Simulation summary

crystal & case & functional & remark & result \\
\hline
a-InGaZnO (In:Ga:Zn = 5:1:3) & metal with a share of the trapped electrons at an O vacancy holding one H (charge -1; with two electrons trapped on metals) & LAK ΔSCF on r2SCAN geometries & not checked against measurements; a learned potential made the glass; most sites may ionize in a larger cell; most sites are probably less stable than at charge +1 & Ga 2p binding energy shift scatter (1σ, 4 sites where the selected atom is Ga) 0.32 eV; In 3d binding energy shift scatter (1σ, 30 sites where the selected atom is In) 0.20 eV \\
amorphous Ga-Zn oxide (Ga:Zn = 2:1) & metal atom (of those within 4 Å) whose 1s level changes most at an O vacancy (charge +2) & HSE06 ΔSCF on r2SCAN geometries & not checked against measurements; a learned potential made the glass; some sites include a lasting rearrangement of the glass & Ga 2p binding energy shift scatter (1σ, 22 sites where the selected atom is Ga) 0.35 eV; Zn 2p binding energy shift scatter (1σ, 12 sites where the selected atom is Zn) 0.44 eV \\
low-density a-InGaZnO$_{4}$ (ρ = 5.53 g/cm³) & nearest metal to an H on metal at an O vacancy holding one H (charge -1; with two electrons trapped on metals) & LAK ΔSCF on r2SCAN geometries & not checked against measurements; a learned potential made the glass; some sites may ionize in a larger cell; some sites aren't minima in HSE06; some sites include a lasting rearrangement of the glass; most sites are probably less stable than at charge +1 & Ga 2p binding energy shift scatter (1σ, 15 sites where the selected atom is Ga) 0.35 eV \\
amorphous In-Ga oxide (In:Ga = 1:2) & metal with a share of the trapped electrons at an O vacancy holding one H (charge -1; with two electrons trapped on metals) & HSE06 ΔSCF on r2SCAN geometries & not checked against measurements; a learned potential made the glass; some sites aren't minima in HSE06; some sites include a lasting rearrangement of the glass; most sites are probably less stable than at charge +1 & Ga 2p binding energy shift scatter (1σ, 17 sites where the selected atom is Ga) 0.24 eV \\